Simulation summary

According to r²SCAN+rVV10, tetragonal AgCu2AsTe4 [I-4] has a density of 6.16 g/cm³, an energy above competing phases of 51 meV/atom, a cohesive energy of 3.07 eV/atom and a states at Fermi level of 0.35 per eV per atom.